DFT results

According to PET-OMat-S (machine-learned potential), Hf4C2N in F222, orthorhombic has an energy of mixing from Hf4N3 and Hf4C3 in the I4/mmm structure of -24.23 meV/atom.